1. CH₂CHO/Mo(110): rev-vdW-DF2 net atoms-in-molecules (AIM) charge of the adsorbate -1.04 e, ΔΦ (after minus before adsorption) at one adsorbate per 1.12 nm² -0.32 eV, highest harmonic wavenumber of the adsorbate 3034 cm^-1
2. HBr/α-quartz SiO₂(0001), geminal silanol density 9.7 nm⁻², coverage 0.70 per nm², intact: r²SCAN+rVV10 net QTAIM charge of the adsorbate 0.00 e, VL shift upon adsorption 0.07 eV
3. SiH₃SiH₂/Ru(101̄5): rev-vdW-DF2 (remark: an adsorbate has partly split; some starts fell apart, so it may be short-lived) net atoms-in-molecules (AIM) charge of the adsorbate 0.39 e, ΔΦ (after minus before adsorption) at one adsorbate per 1.35 nm² -0.11 eV, highest harmonic wavenumber of the adsorbate 2133 cm^-1